Simulation summary

non-crystalline InGaZnO$_4$ formed by cooling at 270 kelvin per picosecond, O atom (bonded to 1 In and 2 Ga; 3.79 Å from the defect) at interstitial H (charge +1; as a hydroxyl; nearest metals Zn at 2.2 Å, Ga at 2.4 Å, Zn at 2.6 Å, Zn at 2.7 Å and In at 2.7 Å) by HSE06 on r²SCAN geometries (remark: such values missed their lab check; a learned potential made the glass) → C_Q(¹⁷O) 4.15 MHz